Computed values

| Compound | Symmetry | Case | Functional | Remark | Result |
|---|---|---|---|---|---|
| Sr2Au2ZnSi5 | Amm2 | under uniaxial strain of -0.5% in the [100] direction | PBEsol | without LO-TO splitting | highest optical phonon frequency at Γ 350 cm-1 |
| BaPt2As | I-42d | -2% uniaxial strain along [110] | HSE06 | - | theoretical band gap 0.00 eV |